Simulation summary

regular Si-Si bond with added H and F near the interface of SiO2 on Si(001) (model 3), 1.6 angstroms inside the silicon from interface 1; DFT (r2SCAN) (remark: one site in one model; one charge is only metastable; the defect moves or rebonds away from this site; its depth differs with its charge; the same calculation in HSE06 missed its lab check); (+1/0) charge transition level above the Si VBM -0.54 eV
O vacancy near the interface of HfO<sub>2</sub>/SiO<sub>2</sub> on the (110) surface of Si, a-SiO<sub>2</sub> on the top Si(110) face, 0.2 Å into the SiO<sub>2</sub> from interface 1, site coordination 2 Si; hybrid DFT (HSE06) (remark: one site in one model; one charge is only metastable; not converged with the cell's size; this method missed its lab check); (+2/0) charge transition level above the Si VBM -1.12 eV; CTL (+2/0) depth below the Si CBM 2.25 eV; trap energy E<sub>T</sub> − E<sub>V</sub> for the +2/0 transition, with respect to the a-SiO<sub>2</sub> valence band 2.42 eV; E<sub>C</sub> − E<sub>t</sub> (+2/0, a-SiO<sub>2</sub>) 5.05 eV; trap energy E<sub>T</sub> − E<sub>V</sub> for the +2/0 transition, with respect to the a-HfO<sub>2</sub> valence band 1.73 eV; E<sub>C</sub> − E<sub>t</sub> (+2/0, a-HfO<sub>2</sub>) 3.83 eV
H_i in the interfacial region of Si<sub>2</sub>N<sub>2</sub>O on Si(001), d = 5.6 Å into Si from interface 1, 2-fold Si coordination for q = +1, 1-fold for q = -1; TASK (remark: one site in one model; a metastable level in HSE06; its depth differs with its charge; the same calculation in HSE06 missed its lab check); (0/-1) charge transition level above the Si VBM 0.53 eV
silicon vacancy close to the Si(001)/Si<sub>3</sub>N<sub>4</sub> interface, 9.3 Å into the Si from interface 1, at a site bonded to 4 Si; TASK (remark: one site in one model; the defect moves or rebonds away from this site; the carrier is trapped on other atoms nearby; the same calculation in HSE06 missed its lab check); (-1/-2) charge transition level above the Si VBM 0.86 eV
Hf substituting for Si near the interface between HfO<sub>2</sub> and Si(001), interface 2 (lower Si (001) face vs. HfO<sub>2</sub>), 0.4 Å into a-HfO<sub>2</sub>, site with bonds to 2 O and 2 Si; HISS (remark: one site in one model; includes a wider rearrangement of the stack; not converged with the cell's size; the same calculation in HSE06 missed its lab check); (+2/+1) charge transition level above the Si VBM 0.01 eV